{"formula": "rhombohedral germanium selenide", "xc": "r2SCAN meta-GGA", "density-of-states mass of the electrons [mₑ]": 0.80, "electron mass in the lightest direction [mₑ]": 0.16, "electron mass in the heaviest direction [mₑ]": 0.32, "electrons' distance to the next band at their edge [eV]": 0.64, "density-of-states mass of the holes [mₑ]": 0.35, "hole mass in the lightest direction [mₑ]": 0.09}
{"formula": "alpha-mercury sulfide", "xc": "r²SCAN+rVV10", "density-of-states mass of the electrons [mₑ]": 0.59, "electron mass in the lightest direction [mₑ]": 0.36, "electron mass in the heaviest direction [mₑ]": 0.69, "electrons' distance to the next band at their edge [eV]": 2.04, "density-of-states mass of the holes [mₑ]": 4.50, "hole mass in the lightest direction [mₑ]": 1.39, "expt.": "HgS (β, F-43m): electron mass = 0.028 m_e"}
{"formula": "Si2OI2", "sg": "C2/m", "xc": "r²SCAN+D4", "density-of-states mass of the electrons [mₑ]": 0.60, "electrons' least distance to the next band, among the states near their edge [eV]": 1.39, "electron mass in the lightest direction [mₑ]": 0.14, "electron mass in the heaviest direction [mₑ]": 2.28, "electrons' distance to the next band at their edge [eV]": 1.43, "density-of-states mass of the holes [mₑ]": 0.57}
{"formula": "sodium silver selenide NaAgSe", "sg": "P4/nmm", "xc": "r²SCAN+rVV10", "density-of-states mass of the electrons [mₑ]": 0.12, "electron mass in the lightest direction [mₑ]": 0.11, "electron mass in the heaviest direction [mₑ]": 0.18, "electrons' distance to the next band at their edge [eV]": 3.14, "density-of-states mass of the holes [mₑ]": 1.89, "hole mass in the lightest direction [mₑ]": 0.50}
{"formula": "CrS (chromium(II) sulfide)", "sg": "P4_2/mmc", "xc": "r2SCAN meta-GGA", "density-of-states mass of the electrons [mₑ]": 2.72, "electron mass in the lightest direction [mₑ]": 0.48, "electron mass in the heaviest direction [mₑ]": 0.74, "electrons' distance to the next band at their edge [eV]": 0.00, "density-of-states mass of the holes [mₑ]": 9.71, "hole mass in the lightest direction [mₑ]": 3.39}
{"formula": "PtSnS", "sg": "Pca21", "xc": "r²SCAN+rVV10", "density-of-states mass of the electrons [mₑ]": 0.62, "electron mass in the lightest direction [mₑ]": 0.20, "electron mass in the heaviest direction [mₑ]": 0.33, "electrons' distance to the next band at their edge [eV]": 0.63, "density-of-states mass of the holes [mₑ]": 1.83, "hole mass in the lightest direction [mₑ]": 0.31}
{"formula": "ordered Ga0.5Al0.5Se", "sg": "R3m", "xc": "r²SCAN+rVV10", "density-of-states mass of the electrons [mₑ]": 2.12, "electron mass in the lightest direction [mₑ]": 0.41, "electron mass in the heaviest direction [mₑ]": 0.87, "electrons' distance to the next band at their edge [eV]": 1.09, "density-of-states mass of the holes [mₑ]": 0.96, "hole mass in the lightest direction [mₑ]": 0.18}
{"formula": "BeGa2O4", "sg": "I-42d", "xc": "r2SCAN meta-GGA", "density-of-states mass of the electrons [mₑ]": 0.34, "electron mass in the lightest direction [mₑ]": 0.33, "electron mass in the heaviest direction [mₑ]": 0.37, "electrons' distance to the next band at their edge [eV]": 3.01, "density-of-states mass of the holes [mₑ]": 26.11, "hole mass in the lightest direction [mₑ]": 4.68}